DFT results

Calculations on a Si dangling bond (backed by two N and one O) near the interface of SiO2 on Si3N4 (0.7 Å into the amorphous Si3N4 from interface 2, total charge +1, reaction: Si-H → bare Si + H on a nearby anion) with HSE06 (remark: one path at one site in one model; not checked against measurements) yield a reverse reaction barrier of 2.43 eV.